otherwise H-covered Si(001)-2×1, reaction GeH3* → GeH* + H2(g) (elimination from an adsorbed fragment; the group's H leaves with one of its own H atoms) at the two atoms of one dimer (Si-GeH3 and Si-H), 2.36 nm² cell by rev-vdW-DF2//r²SCAN+rVV10 (remark: not checked against measurements; a higher saddle may lie on the way; the surface rearranged as it relaxed) => activation energy 1.54 eV, activation energy of the reverse reaction starting from the adsorbed products 0.37 eV
α-cristobalite SiO$_2$(101) surface with 4.9 single silanols/nm², etch step (*O)3SiF + HCl(g) + H2O(g) → (*O)2SiClF + *OH + H2O(g) (HCl breaking the Si-O back bond, with H2O as the proton's relay), in-plane cell area of 1.63 nm² by r²SCAN+rVV10 (remark: this method missed its lab check on barriers; a lower adsorbed state, with the proton already passed, may exist) => activation energy from the adsorbed state 1.58 eV